Simulation summary

A two-dimensional crystal of CdAt2 (space group P-3m1, trigonal) (3 layers) was studied in HLE16, where its ionization potential (IP) equals 7.38 eV.

Within DFT-PBEsol, CuNiV2O7 (space group Cc, monoclinic) is found to have a Voigt–Reuss–Hill shear modulus of 30.46 GPa, a VRH Young's modulus of 82.12 GPa, a Γ-point frequency of the computational cell's topmost phonon branch of 937.0 cm⁻¹, a maximum atom-resolved spin moment of 1.510 Bohr magnetons, a ν (Hill average) of 0.348 and a polycrystalline longitudinal sound velocity of 5.788 km s⁻¹.

The V(W)[0] defect (next to 4 Ti and 4 W) in TiW (space group Pmmn, orthorhombic) (32-atom cell) was studied in OFR2, where its density of states within about 0.4 eV of the Fermi energy equals 1.175 states/eV per atom.

Within optB88-vdW, the V(Cu)[0] defect (8-fold site) in Zr2PdNiCu2Ga2 (space group P-4m2, tetragonal) (32-atom cell, from the pure elements) (remark: doubtful: it includes the strain energy of another functional's geometry) is found to have a formation enthalpy of -0.23 eV.